Computed values

[r²SCAN] CaLa4Ag5 in P4/mmm, (110) surface, 7.8 Å film: average nearest-neighbor distance = 3.174 Å, height difference between the highest and lowest nuclei in the film = 5.435 Å, smallest interatomic separation = 3.056 Å
[HSE] γ-manganese dioxide in C2/m, #12, (001) facet, t_film = 15.0 Å (remark: not the ground state): average nearest-neighbor distance = 1.853 Å, height difference between the highest and lowest nuclei in the film = 15.07 Å, smallest interatomic separation = 1.801 Å
[r²SCAN] cubic TiNb2Sn in F-43m, #216, (110) facet, t_film = 9.3 Å: average nearest-neighbor distance = 2.798 Å, height difference between the highest and lowest nuclei in the film = 7.307 Å, smallest interatomic separation = 2.718 Å
[r²SCAN] Ca2Au6Sb in P-3m1, (10-10) surface, 22.0 Å film: average nearest-neighbor distance = 2.828 Å, height difference between the highest and lowest nuclei in the film = 20.62 Å, smallest interatomic separation = 2.658 Å
[GGA-PBEsol] PdNi6 in R-3m, (11-20) surface, 3.8 Å film: average nearest-neighbor distance = 2.339 Å, height difference between the highest and lowest nuclei in the film = 2.823 Å, smallest interatomic separation = 2.234 Å
[HSE] cubic potassium hexafluoronickelate(IV) in Fm-3m, #225, (111) facet, t_film = 14.0 Å: average nearest-neighbor distance = 2.013 Å, height difference between the highest and lowest nuclei in the film = 11.53 Å, smallest interatomic separation = 1.764 Å
[GGA-PBEsol] trigonal RbGeSbBr6 in P312, #149, (11-20) facet, t_film = 10.8 Å: average nearest-neighbor distance = 2.740 Å, height difference between the highest and lowest nuclei in the film = 9.815 Å, smallest interatomic separation = 2.468 Å
[r²SCAN] Zr4RhGe in I422, (100) surface, 13.1 Å film: average nearest-neighbor distance = 2.730 Å, height difference between the highest and lowest nuclei in the film = 11.48 Å, smallest interatomic separation = 2.571 Å